compound, system, functional, remark, ⁷¹Ga QCC (C_Q) [MHz], asymmetry ηQ of the quadrupole coupling tensor
amorphous In-Ga-Zn-O (In:Ga:Zn = 2:3:1), "Ga atom (bonded to 5 O; to 4 O without the defect; 3.72 Å from the defect) at interstitial H (charge +1; as a hydroxyl; nearest metals Ga at 2.5 Å, In at 2.7 Å, In at 2.9 Å, Zn at 3.1 Å and Ga at 3.1 Å)", r²SCAN, such values missed their lab check; a learned potential made the glass, 10.7, 0.84